DFT results

Ru(0001), with a quarter layer of O in hcp hollows (2×2), surface Ru atom (bonded to H and 9 Ru, and to C of the adsorbate; 1.2 Å below the adsorbate-free surface's top heavy atom) beside intact adsorbed Ru(EtCp)2, coverage 0.99 per nm²
functional: PBEsol ΔSCF on r2SCAN+rVV10 geometries
remark: its lab check passed, but had no case like this
Ru 3d5/2 core-level binding energy (CLBE, Fermi-level reference, aligned to one measured peak): 279.66 eV
Ru 3d5/2 chemical shift referenced to the substrate's own Ru 3d5/2 line: -0.34 eV